First-principles data

compound & space group & theory & energy of formation [eV/atom] \\
\hline
Ag$_5$CuV$_2$O$_8$ & P1 & r2SCAN & -1.3 \\
In$_{17}$RuWMo$_2$O$_{36}$ & P1 & r2SCAN & -1.8 \\
ZrAuGa & F$\bar{4}$3m & r2SCAN & -0.6 \\
La$_4$Os$_{12}$Ir$_3$As$_{49}$ & R3 & r2SCAN & -0.5 \\